CsI2Br (space group Pnma) was studied in r2SCAN+rVV10, where its density equals 4.55 g cm⁻³, its formation energy with respect to competing phases equals -16 meV per atom and its cohesive energy Ec equals 2.35 eV/atom.
FeOCl·2H2O (space group P2/c, no. 13) was studied in r2SCAN+rVV10, where its net magnetization equals 0.0 μB/atom.
TbIn4Te5 (space group P3m1, no. 156) was studied in r2SCAN+rVV10, where its enthalpy of formation equals -0.6 eV/atom.
Within PBE, LaCo2Ni3 (space group P6/mmm, no. 191) is found to have an enthalpy of formation of -0.1 eV/atom.
Within r2SCAN+U, MnSi2B2O8 (space group P321) is found to have a maximum magnetic moment on an individual atom of 4.40 μB, a net magnetization of 0.00 T and an energy advantage of parallel spin alignment over the best alternative arrangement of 0.0 meV per magnetic atom.
Eu2AlTaO6 (space group Fm-3m, no. 225) was studied in PBE, where its compression modulus equals 175 GPa.
Within r2SCAN+rVV10, Mg2MnPBr3 (space group P3m1, no. 156) is found to have a formation energy with respect to competing phases of 20 meV per atom.
CeV4Si2N2 (space group Cmmm, no. 65) was studied in PBE, where its G equals 105 GPa and its elastic modulus equals 264 GPa.
UTa2B6 (space group P6/mmm, no. 191) was studied in r2SCAN, where its net magnetization equals 0.1 μB/atom.
GaIrSe (space group P21/c) (no spin) was studied in r2SCAN+rVV10, where its mean atomic volume equals 17 Å3/atom.
KMn4AsS3 (space group Amm2) was studied in r2SCANh, where its mean atomic volume equals 26 Å3/atom.
Within r2SCAN+rVV10, thenardite-type Cd2SiO4 is found to have a mean atomic volume of 12 Å3/atom.
Within r2SCAN, PdPO4 (space group C2/c, no. 15) is found to have a net magnetization of 0.0 μB/atom.
Within r2SCAN+rVV10, Bi2VTe4 (space group R-3m, no. 166) is found to have a density of 7.35 g cm⁻³, a formation energy with respect to competing phases of 38 meV per atom and a cohesive energy Ec of 3.20 eV/atom.
Within r2SCAN, GdAsSe (space group P4/nmm, no. 129) is found to have a theoretical bandgap energy of 0.0 eV.
Within r2SCAN, Ra2AcBiO6 (space group R-3, no. 148) is found to have a density of 8.94 g cm⁻³, a formation energy with respect to competing phases of -76 meV per atom and a cohesive energy Ec of 5.06 eV/atom.